[r²SCAN] a-InGaZnO4 (low density, 4.75 g/cc), O atom (bonded to 3 In; 3.18 Å from the defect) at interstitial H (charge +1; as a hydroxyl; nearest metals In at 2.8 Å, In at 2.8 Å, Ga at 2.8 Å, In at 2.9 Å and Ga at 2.9 Å) (remark: such values missed their lab check; a learned potential made the glass): ¹⁷O NMR quadrupolar coupling parameter C_Q = 5.47 MHz, asymmetry parameter of the nuclear quadrupole interaction = 0.66
[HSE06 on r²SCAN geometries] amorphous Ga-Zn-O with Ga:Zn = 2:1, O atom (bonded to 1 Ga and 2 Zn; 2.65 Å from the defect) at interstitial H (charge -1; as H on metal; nearest metals Ga at 1.6 Å, Ga at 2.1 Å, Ga at 2.9 Å, Zn at 3.1 Å and Zn at 3.2 Å) (remark: such values missed their lab check; a learned potential made the glass; usually not the lowest form at this charge; includes a lasting rearrangement of the glass; the sign means little, as η is near 1): ¹⁷O NMR quadrupolar coupling parameter C_Q = 4.63 MHz
[r²SCAN with semicore states] In2O3 in the amorphous phase, O atom (bonded to 3 In at 2.09 to 2.15 Å), defect-free, quenched sample 3 (remark: such values missed their lab check; a learned potential made the glass): ¹⁷O NMR quadrupolar coupling parameter C_Q = 4.89 MHz
[r²SCAN] Ga2O3 in the amorphous phase, O atom (bonded to 3 Ga; 3.24 Å from the defect) at interstitial H (charge +1; as a hydroxyl; nearest metals Ga at 2.4 Å, Ga at 2.4 Å, Ga at 2.7 Å, Ga at 2.7 Å and Ga at 2.7 Å) (remark: such values missed their lab check; a learned potential made the glass): ¹⁷O NMR quadrupolar coupling parameter C_Q = 4.65 MHz, asymmetry parameter of the nuclear quadrupole interaction = 0.17
[r²SCAN] amorphous In-Zn-O with In:Zn = 2:1, O atom (bonded to 3 In and 1 Zn at 2.04 to 2.57 Å), defect-free, quenched sample 2 (remark: such values missed their lab check; a learned potential made the glass): ¹⁷O NMR quadrupolar coupling parameter C_Q = 1.90 MHz, asymmetry parameter of the nuclear quadrupole interaction = 0.61
[r²SCAN] non-crystalline In–Ga–Zn oxide with [In]:[Ga]:[Zn] = 3:1:2, O atom (bonded to 2 In, 1 Ga and 1 Zn; 3.26 Å from the defect) at interstitial H (charge -1; as H on metal; nearest metals In at 1.8 Å, In at 2.0 Å, In at 2.8 Å, In at 3.0 Å and In at 3.4 Å) (remark: such values missed their lab check; a learned potential made the glass; usually not the lowest form at this charge; includes a lasting rearrangement of the glass): ¹⁷O NMR quadrupolar coupling parameter C_Q = 2.31 MHz, asymmetry parameter of the nuclear quadrupole interaction = 0.40
[LAK on r²SCAN geometries] non-crystalline In–Ga–Zn oxide with [In]:[Ga]:[Zn] = 2:1:1, O atom (bonded to 2 In, 1 Ga and 1 Zn; 3.96 Å from the defect) at interstitial H (charge -1; as H on metal; nearest metals Zn at 1.7 Å, Zn at 1.8 Å, In at 2.1 Å, In at 3.1 Å and In at 3.3 Å) (remark: such values missed their lab check; a learned potential made the glass; usually not the lowest form at this charge): ¹⁷O NMR quadrupolar coupling parameter C_Q = 3.71 MHz
[LAK on r²SCAN geometries] amorphous In-Ga-Zn oxide (In:Ga:Zn = 1:3:2), O atom (bonded to 2 Ga and 2 Zn; to 2 Ga and 1 Zn without the defect; 3.83 Å from the defect) at interstitial H (charge -1; as H on metal; nearest metals Ga at 1.6 Å, Zn at 2.0 Å, Ga at 2.6 Å, Ga at 2.9 Å and Ga at 3.0 Å) (remark: such values missed their lab check; a learned potential made the glass; usually not the lowest form at this charge; the sign means little, as η is near 1): ¹⁷O NMR quadrupolar coupling parameter C_Q = -3.47 MHz
[HSE06 on r²SCAN geometries] non-crystalline In–Ga–Zn oxide with [In]:[Ga]:[Zn] = 2:2:1, O atom (bonded to 2 In, 1 Ga and 1 Zn at 1.92 to 2.29 Å), defect-free, quenched sample 5 (remark: such values missed their lab check; a learned potential made the glass): ¹⁷O NMR quadrupolar coupling parameter C_Q = -2.50 MHz
[HSE06 on r²SCAN geometries] amorphous In-Ga-Zn oxide (In:Ga:Zn = 2:3:1), O atom (bonded to 2 In and 1 Ga; 3.43 Å from the defect) at interstitial H (charge +1; as a hydroxyl; nearest metals Ga at 2.6 Å, In at 2.6 Å, Ga at 2.7 Å, In at 2.8 Å and In at 3.0 Å) (remark: such values missed their lab check; a learned potential made the glass): ¹⁷O NMR quadrupolar coupling parameter C_Q = 5.17 MHz
[r²SCAN] amorphous In-Zn-O with In:Zn = 5:1, O atom (bonded to 4 In; 2.99 Å from the defect) at interstitial H (charge -1; as a hydroxyl; nearest metals Zn at 2.5 Å, In at 2.6 Å, In at 2.8 Å, In at 2.9 Å and In at 2.9 Å) (remark: such values missed their lab check; a learned potential made the glass; it may ionize in a larger cell; metals trap two of the electrons, and in HSE06 such forms are almost never as stable as charge +1; includes a lasting rearrangement of the glass): ¹⁷O NMR quadrupolar coupling parameter C_Q = 2.85 MHz, asymmetry parameter of the nuclear quadrupole interaction = 0.81
[r²SCAN] non-crystalline In–Ga–Zn oxide with [In]:[Ga]:[Zn] = 1:3:6, O atom (bonded to 1 In, 1 Ga and 2 Zn at 1.86 to 2.36 Å), defect-free, quenched sample 4 (remark: such values missed their lab check; a learned potential made the glass; the sign means little, as η is near 1): ¹⁷O NMR quadrupolar coupling parameter C_Q = 1.79 MHz, asymmetry parameter of the nuclear quadrupole interaction = 0.90